First-principles data

## Ti substituting for Cu at the coincidence interface of Al-terminated θ-CuAl2(001) with Ti(0001), one solute atom per 1.08 nm², with Ti strained 0.1% and -3.6% to fit a 3:15 surface-cell match at 15° rotation
PBEsol results
remark: not checked against measurements; an idealized interface, with no sites tried inside the Ti; the partner has distorted; the interface was relaxed in a higher electronic state; the solute relaxes over 1 Å off that site
impurity segregation energy at the most favourable site with respect to a substitutional lattice site in bulk CuAl₂ (negative = exothermic): -1.04 eV

## Co_Cu at the Al-terminated θ-CuAl₂(001)/O-terminated α-quartz SiO₂(0001) coincidence interface, areal solute density 1/1.08 nm⁻², commensurate 3:5 surface cells, θ = 15°, ε(SiO₂) = 3.5%, -0.4%
RPBE results
remark: not checked against measurements; an idealized interface, with no sites tried inside the SiO2; the partner has distorted
impurity segregation energy at the most favourable site with respect to a substitutional lattice site in bulk CuAl₂ (negative = exothermic): -0.43 eV

## Zn substituting for Al at the (211) twin boundary in θ-CuAl2, substituting for Al 1.5 Å from the boundary plane, one solute atom per 0.74 nm²
r²SCAN results
remark: not checked against measurements
segregation energy from substitutional solution in the CuAl₂ bulk (negative when the solute is bound): -0.17 eV

## Cl on an Al site at the Al-terminated θ-CuAl₂(001)/N-terminated WC-type TaN(0001) coincidence interface, areal solute density 1/1.08 nm⁻², commensurate 3:15 surface cells, θ = 15°, ε(TaN) = 0.1%, -3.7%
PBEsol results
remark: not checked against measurements; an idealized interface, with no sites tried inside the TaN; may depend strongly on the coverage; the solute relaxes over 1 Å off that site
impurity segregation energy at the most favourable site with respect to a substitutional lattice site in bulk CuAl₂ (negative = exothermic): -1.49 eV